DFT results

* RhSn2 [I4/mcm], (101) surface, 4.2 Å film: LDA average DOS within approximately ±0.2 eV of the Fermi level 0.671 states/eV per atom
* Y2CuTe, (010) film, about 11 Å thick (on the ordered crystal's own axes): PBEsol+SOC average DOS within approximately ±0.2 eV of the Fermi level 0.752 states/eV per atom
* AuGdSn [P6_3mc, hexagonal], (10-10) surface plane, d_slab = 12.1 Å: r2SCAN average DOS within approximately ±0.2 eV of the Fermi level 0.467 states/eV per atom, spin polarisation near the Fermi level 8.51 %, highest spin magnetic moment among all atomic sites 7.222 μB
* Co2LaY [Amm2, orthorhombic]: HSE06 average DOS within approximately ±0.2 eV of the Fermi level 0.523 states/eV per atom, average Fermi velocity 3.249 10⁵ m/s